Cd3Mg5Se8 (space group P222) by GLLB-SC -> orientationally averaged effective hole mass (harmonic average) 0.498 m_e
LaYO3 (space group P3m1), -1.2% biaxial strain in the (0001) plane by TPSS (remark: doubtful) -> orientationally averaged effective hole mass (harmonic average) 1.139 m_e